N_O + F near the interface of amorphous Al₂O₃ on amorphous InGaZnO₄, a-InGaZnO₄ side of interface 1, d = 6.5 Å | r²SCAN (remark: one site in one model; includes a wider rearrangement of the stack; an unsure charge correction; its depth differs with its charge; not checked against measurements) | binding energy versus interstitial F 6.3 Å into amorphous InGaZnO₄, positive if bound, p-type limit with EF at the a-InGaZnO₄ VBM 1.68 eV